Calculated properties

Fe₈Ni in I4/mmm, tetragonal, (100) surface plane, 8.4 Å thick by r2SCAN => surface energy 2.66 J/m²
Tl₂ZnF₄ in I4/mmm, tetragonal, (001) surface plane, 13.8 Å thick by r2SCAN => surface energy 0.11 J/m²
AlB2P2As in C2, (100) surface, 5.1 Å film by LDA (remark: doubtful: it includes the strain energy of another functional's geometry) => surface energy 1.49 J/m²
CaPt₃Si in I4mm, tetragonal, (100) surface plane, 6.0 Å thick by r²SCAN+SOC (remark: doubtful: it includes the strain energy of another functional's geometry) => surface energy 1.48 J/m²